SnMo2N [R3m] by HSE06 hybrid DFT => N(E) within ~0.2 eV of EF 0.563 states/eV per atom, mean Fermi velocity ⟨vF⟩ 3.854 10⁵ m/s
In4PTe3 [Pm-3m] by TM => ΔEf -0.14 eV/atom
Sc2TeS [P63/mmc] by r2SCAN meta-GGA (remark: doubtful) => electrical resistivity at 300 K 37.9 μΩ cm
NiMg3O4 [Pm-3m] by PBEsol+SOC => net magnetization 0.00 μB/atom
Al3BN2P2 [P-4m2], +0.8% biaxial strain in the (001) plane by TASK => calculated bandgap energy 1.18 eV
Zn2Mg2S3Te [Amm2], -3.6% uniaxial strain along [010] by DFT (PBEsol) (remark: doubtful) => mean high-frequency relative permittivity 5.755, orientationally averaged refractive index in the long-wavelength limit 2.399
Be4Se3O [P-43m], +2% uniaxial strain along [110] by r2SCAN meta-GGA => ρ 4.199 g/cc, mean nearest-neighbour distance 1.949 angstrom, minimum first-shell distance around Se 2.213 angstrom, distance from selenium to the furthest atom in its first coordination sphere 2.237 angstrom, mean lateral strain ε_lat -0.401 %
Ti3WCN [Amm2] by HSE06 hybrid DFT => V/N 12.3 Å³ per atom
SnGe2SiO8 [P-4] by MACE-MPA-0 (machine-learned potential) => elastic stiffness c44 9.30 GPa, ν_VRH 0.276, longitudinal acoustic velocity (polycrystalline average) 3.817 km s⁻¹, polycrystalline transverse sound velocity 2.125 km s⁻¹, θD^el 269.1 K
HfSrN2 [R-3m], on the lattice of CaHfN2 by r2SCAN meta-GGA => mean nearest-neighbour distance 2.280 angstrom, mean distance between the strontium site and the 6 closest atoms 2.522 angstrom
Ga3Mg6Si2Ge [C2] by HSE06 hybrid DFT => N(E) within ~0.4 eV of EF 0.169 states/eV per atom
Sc3InN2As2 [P3m1] by r2SCAN-L => V/N 20.6 Å³ per atom
YCsSTe [R3m] by rSCAN (remark: doubtful: it includes the strain energy of another functional's geometry) => ΔEf -1.86 eV/atom
TiTaCu [P4/nmm], at 6 GPa by r2SCAN+SOC => V/N 14.9 Å³ per atom
AlTaZrC [P-3m1] by DFT-LDA => N(E) within ~0.2 eV of EF 0.340 states/eV per atom
AlGaAu2Se4 [I-42m] by HSE06 hybrid DFT => average electron effective mass 0.06 m₀
PtNb2 [I4/mcm], +1.6% biaxial strain in the (001) plane, other dimensions held by HSE06 hybrid DFT => lowest ω_opt(Γ) (< 0 if imaginary) 93.52 cm-1
Sn3MgS2Se2 [R-3m] by PET-OMAD-S (machine-learned potential) => ΔEf -0.66 eV/atom
Co2PtNiAlSi [I212121] by DFT (PBEsol) => mean nearest-neighbour (NN) distance of aluminum for a coordination number of 8 2.388 angstrom
CsPbBr3 [R-3c], -3% biaxial strain in the (0001) plane by HSE06 hybrid DFT => calculated bandgap energy 2.43 eV
IrV [P21/m] by HSE06 hybrid DFT => calculated bandgap energy 0.00 eV
Sn3HfS3Se5 [P3m1], +1.5% uniaxial strain along [11-20] by DFT-LDA => V/N 23.5 Å³ per atom
GaInS2 [P21/m], +2.4% biaxial strain in the (010) plane, other dimensions held by MACE-MPA-0 (machine-learned potential) (remark: without LO-TO splitting) => maximum zone-center phonon frequency (no LO-TO splitting) 375 cm-1
Zn2CdMgTe4 [R3m] by DFT (PBEsol) => average electron effective mass 0.09 m₀